DFT results

compound  space group  system  theory  remark  result
(01-12)-oriented YScO<sub>2</sub> surface  R-3m, No. 166  -  DFT-r2SCAN  -  work function 2.84 eV
Ni<sub>3</sub>In<sub>2</sub>Pb<sub>5</sub>  I4/mmm, No. 139  treated as non-magnetic  r2SCAN+rVV10  -  computed band gap 0.00 eV
Mo12Mn12C5  F-43m  double counting: fixed, bands: r2scan, kelvin: 600  r2SCAN+DMFT at 600 K with a fixed double counting, paramagnetic  -  paramagnet's gap by DMFT 0.0 eV; paramagnet's largest lasting local moment along one axis by DMFT 1.26 μB; largest instantaneous local moment along one axis by DMFT 2.42 μB
Cu<sub>2</sub>Mg<sub>4</sub>V<sub>2</sub>O<sub>11</sub>  C2/m, No. 12  -  DFT-HSE06  -  volume 11.9 Å³/atom
Pt3Zn5Sn2  I-43m  -  DFT-r2SCAN  -  net magnetic moment 0.00 μB/atom
Nb<sub>6</sub>Sn<sub>5</sub>  P6<sub>3</sub>/mmc, No. 194  -  DFT-r2SCAN  -  volume 19.9 Å³/atom
GaSi<sub>3</sub>N<sub>5</sub>  Cm, No. 8  -  DFT-r2SCAN  -  volume 10.7 Å³/atom
C<sub>42</sub>H<sub>22</sub>O<sub>2</sub>N<sub>6</sub>S<sub>8</sub>  P-1, No. 2  -  rev-vdW-DF2  -  density 1.70 g/cm³; energy above competing phases 264 meV/atom
Pt2Au2ZrO5  Pmn21  -  DFT-r2SCAN  -  density 11.98 g/cm³; energy above competing phases 104 meV/atom; cohesive energy 5.12 eV/atom; states at Fermi level 0.21 per eV per atom
Fe<sub>6</sub>C  P-31m, No. 162  -  DFT-r2SCAN  -  volume 11.1 Å³/atom
LaFe4Si2  R-3m  -  DFT-r2SCAN  the magnetic order is undecided  net magnetic moment 0.40 μB/atom
Mg<sub>2</sub>GaWN<sub>4</sub>  P-1, No. 2  treated as non-magnetic  DFT-r2SCAN  -  formation energy -0.72 eV/atom